DFT results

YSc3C3 in R3c / r2SCAN / K<sub>0</sub> 106 GPa
Nb<sub>3</sub>MoCo<sub>2</sub>Ni<sub>2</sub>Si<sub>4</sub> in Pm, #6 / r2SCAN / calculated bandgap energy 0.0 eV
Ba3PaTa5O18 in P321 / r2SCAN / volume per atom 16 Å³ per atom
Cu<sub>2</sub>BeSnSe<sub>4</sub> in I-4, #82 / a search for surface states (r2SCAN) (remark: may differ on a face or cut of like energy) / calculated energy range of the band gap covered by surface states 0.56 eV
SrO<sub>2</sub> in Pnma, #62 / r2SCAN+rVV10 / net magnetic moment μ 0.0 μB per atom
Cd2Zn2Te3Se in C2, (11-1) surface / r2SCAN+rVV10 / depth of the conduction band minimum below the vacuum level in semilocal DFT 4.08 eV / E<sub>vac</sub> − E<sub>VBM</sub> (semilocal DFT) 5.48 eV
ScTiN in P4/nmm, #129 / revTPSS / formation energy -1.3 eV/atom
CdInAsS in R3m, #160, elements: As and In / r2SCAN+rVV10 / ΔE for the lowest-energy As↔In site swap 3.41 eV
Sr4NiFeGe2O12 in P4/mmm, (001) surface / r2SCAN / surface energy 1.1 J/m^2
Ir2Pt2RhRu in P2/m / r2SCAN / volume per atom 14 Å³ per atom
Ba<sub>2</sub>AsF in P2<sub>1</sub>/c, #14 / HSE06+D3 / calculated minimum direct band gap 2.04 eV / calculated band gap with SOC 1.94 eV / density 5.25 g cm⁻³ / E<sub>hull</sub> (compound itself excluded from the hull) 15 meV atom⁻¹
Be<sub>4</sub>ThN<sub>4</sub> in I4/mcm, #140 / SCAN / calculated bandgap energy 2.6 eV
(10-11)-oriented Co<sub>3</sub>Ge<sub>2</sub> surface in R-3m, #166 / r2SCAN / vacuum work function 4.7 eV
(11-20)-oriented Zr<sub>6</sub>Ru<sub>6</sub>OsAl surface in R-3, #148 / r2SCAN / surface energy 2.6 J/m^2
Hf<sub>2</sub>AgTe in P4/nmm, #129 / r2SCAN / net magnetic moment μ 0.0 μB per atom
Tl<sub>4</sub>ScIn<sub>3</sub>S<sub>8</sub> in Cc, #9 / r2SCAN / K<sub>0</sub> 28 GPa
Cs<sub>2</sub>GeSe<sub>3</sub> in C2/m, #12 / HSE06 / calculated minimum direct band gap 2.79 eV
Fe<sub>2</sub>VAl in I4/mmm, #139, neutral vacancy on the iron sublattice (v<sub>Fe</sub>) / r2SCAN (remark: unsure) / ΔM<sub>tot</sub> per vacancy 0.00 μ_B
SrGa<sub>12</sub>O<sub>19</sub> in P6<sub>3</sub>/mmc, #194 / r2SCAN / K<sub>0</sub> 197 GPa
Fe2Pd7 in Fmmm, (010) surface / r2SCAN / surface energy 1.6 J/m^2
(SF6)(F2) in C2/c / HSE06 / calculated bandgap energy 6.2 eV
(013)-oriented Mg<sub>2</sub>Cu surface in Fddd, #70 / r2SCAN / vacuum work function 3.9 eV
Sr3Ir2O7 in C2/c, (100) surface / r2SCAN (remark: on (100), with the saddle 0.91 eV below the gas) / energy barrier for dissociating gaseous H<sub>2</sub>O on the surface (r²SCAN) 0.00 eV
PrNdF6 in P321 / r2SCAN (remark: without LO-TO splitting) / highest optical phonon frequency at Γ 457 1/cm